Calculated properties

- LaCo6As2 (P4/mmm): PET-OMat-S (machine-learned potential) (remark: without LO-TO splitting) maximum zone-center phonon frequency (no LO-TO splitting) 287 cm⁻¹
- Ti5Pd2NiSi8 (Pm), -1% biaxial strain in the (001) plane: PET-OMat-S (machine-learned potential) volume per atom 14.4 A^3/atom
- Cu2SnSeTe2 (Cmc21): LDA calculated band gap 0.00 eV
- Ga3AlSe3S (P3m1): rev-vdW-DF2 volume per atom 24.1 A^3/atom